Compound, System, Theory, Remark, ETS relative to the gas-phase reactant [eV]
reaction HI* → H* + I* on Ru(0001) precovered with 1.9 chd per nm², "1.59 nm² cell, chd: 1,3-cyclohexadiene", r²SCAN+rVV10//rev-vdW-DF2, the same calculation in rev-vdW-DF2 missed its lab check on clean surfaces' barriers; any barrier to entering the layer is left out; the saddle is mainly another motion than the bond's breaking, -0.70